Simulation summary

Ba2CaAg3Sn4 (P-4m2, #115) by r2SCAN => Bader volume averaged over Ba sites 29.0 Å^3, Bader volume averaged over Ca sites 15.2 Å^3, Bader volume averaged over Ag sites 27.0 Å^3, Bader volume averaged over Sn sites 33.8 Å^3
DyMo6S8 (R-3) by r2SCAN => Bader volume averaged over Dy sites 16.6 Å^3, Bader volume averaged over Mo sites 13.2 Å^3, Bader volume averaged over S sites 22.1 Å^3
K2BaBe2F8 (R-3m) by r2SCAN => Bader volume averaged over K sites 17.6 Å^3, Bader volume averaged over Ba sites 23.3 Å^3, Bader volume averaged over Be sites 1.3 Å^3, Bader volume averaged over F sites 14.8 Å^3
YAgAu2Ga2 (P-3m1, #164) by r2SCAN => Bader volume averaged over Y sites 15.5 Å^3, Bader volume averaged over Ag sites 17.5 Å^3, Bader volume averaged over Au sites 25.0 Å^3, Bader volume averaged over Ga sites 15.7 Å^3
Ca2Pd3Ga4Al (P-4m2, #115) by r2SCAN => Bader volume averaged over Ca sites 14.0 Å^3, Bader volume averaged over Pd sites 24.0 Å^3, Bader volume averaged over Ga sites 19.2 Å^3, Bader volume averaged over Al sites 12.1 Å^3
NaMgGa(SO4)3 (R3c) by r2SCAN => Bader volume averaged over Na sites 9.2 Å^3, Bader volume averaged over Mg sites 4.4 Å^3, Bader volume averaged over Ga sites 6.9 Å^3, Bader volume averaged over S sites 3.4 Å^3, Bader volume averaged over O sites 15.8 Å^3
Ti2Cr3Mn (R-3m, #166) by r2SCAN => Bader volume averaged over Ti sites 10.4 Å^3, Bader volume averaged over Cr sites 14.3 Å^3, Bader volume averaged over Mn sites 15.2 Å^3
Ca2SiS4 (P2_1/m, #11) by r2SCAN => Bader volume averaged over Ca sites 13.8 Å^3, Bader volume averaged over Si sites 5.3 Å^3, Bader volume averaged over S sites 30.8 Å^3
Na5PS4F2 (Amm2, #38) by r2SCAN => Bader volume averaged over Na sites 9.4 Å^3, Bader volume averaged over P sites 10.3 Å^3, Bader volume averaged over S sites 34.7 Å^3, Bader volume averaged over F sites 19.4 Å^3
Co5Pd (C2/m, #12) by r2SCAN => Bader volume averaged over Co sites 11.0 Å^3, Bader volume averaged over Pd sites 14.8 Å^3
Hf2Zr3Co2 (C2/m) by r2SCAN => Bader volume averaged over Hf sites 19.8 Å^3, Bader volume averaged over Zr sites 17.7 Å^3, Bader volume averaged over Co sites 20.9 Å^3
V6C3N (R3) by r2SCAN => Bader volume averaged over V sites 9.6 Å^3, Bader volume averaged over C sites 11.0 Å^3, Bader volume averaged over N sites 9.8 Å^3
V6MnFe (Pm-3, #200) by r2SCAN => Bader volume averaged over V sites 11.7 Å^3, Bader volume averaged over Mn sites 15.9 Å^3, Bader volume averaged over Fe sites 16.4 Å^3
MnPa2Se6 (P21/c) by r2SCAN => Bader volume averaged over Mn sites 11.2 Å^3, Bader volume averaged over Pa sites 19.8 Å^3, Bader volume averaged over Se sites 27.4 Å^3
La4RuSeS2 (P2/m, #10) by r²SCAN+rVV10 => Bader volume averaged over La sites 22.8 Å^3, Bader volume averaged over Ru sites 31.7 Å^3, Bader volume averaged over Se sites 31.9 Å^3, Bader volume averaged over S sites 29.6 Å^3
Y2NiGe6 (Cmmm, #65) by r2SCAN => Bader volume averaged over Y sites 15.6 Å^3, Bader volume averaged over Ni sites 12.5 Å^3, Bader volume averaged over Ge sites 21.6 Å^3